First-principles data

Within r2SCAN+D3(BJ), BF2 (space group P2_1/c) (under 2 GPa) is found to have a computed minimum vertical band gap of 5.558 eV.
Li2AgAsS4 (space group I-42m) ((100) in-plane biaxial strain of +4.5%) was studied in PBEsol, where its computed minimum vertical band gap equals 1.350 eV.